Computed values

cubic Sc12Ni6Ag (Im-3) by r²SCAN → principal component of the electric field gradient at the scandium site -1.58 ×10²¹ V/m², EFG asymmetry parameter η at the Sc site 0.38, abs(C_Q) for Sc 8.42 MHz, highest ν_NQR(Sc) 1.78 MHz, principal component of the electric field gradient at the nickel site -7.23 ×10²¹ V/m², EFG asymmetry parameter η at the Ni site 0.86
rhombohedral KYbSe2 (potassium ytterbium selenide) (R-3m) by r2SCAN+rVV10 → ρλ along the worst axis 740 ×10⁻¹⁶ Ω m²
Cs2HPO3 (Pnma) by HSE → calculated band-gap energy 6.53 eV
Rb6MgBr8 (Fm-3m) by r2SCAN+rVV10 shifted to the HSE06 gap → long-wavelength index of refraction 1.59, electronic part of the relative permittivity (ε_el) 2.54, optical constant n at 589 nm 1.62, Abbe no. 38, direct optical absorption onset E_onset at 1 μm⁻¹ 5.25 eV, calculated absorption onset relative to the band gap 0.08 eV